Calculated properties

interstitial B near the interface of SiO2 on Si3N4, 1.1 Å into the amorphous Si3N4 from interface 2, bonded to 1 N + 2 O at charge +3, bonded to 1 N + 1 O + 1 Si at charge -1 by TASK (remark: one site in one model; a metastable level in HSE06; the glass itself may hold the carrier; includes a wider rearrangement of the stack; not converged with the cell's size; the same calculation in HSE06 missed its lab check) => (0/-1) charge transition level above the VBM of amorphous Si<sub>3</sub>N<sub>4</sub> 0.36 eV